First-principles data

Compound; Case; Theory; Mean S–host bond length d_avg at a site in the second atomic layer [angstrom]; Mean length of the S atom's bonds to the host (in the fourth atomic layer) [Å]; Average bond length between a S atom in the sixth atomic layer and its host neighbors [angstrom]
H-covered 4H-SiC(0001); neutral S atom on C's site, 0.98 nm² cell; r²SCAN+rVV10; 2.30; 2.25; 2.24